Simulation summary

MoP (P-6m2), C trapped at a vacancy of P by r2SCAN+rVV10 on rescaled r2SCAN geometries (remark: not checked against measurements) -> log₁₀ cv for 50% C trapping at 100 °C (cv in vacancies per host atom) -66.9, log₁₀ cv for 50% C trapping at 400 °C (cv in vacancies per host atom) -37.3, log₁₀ cv for 50% C trapping at 800 °C (cv in vacancies per host atom) -23.6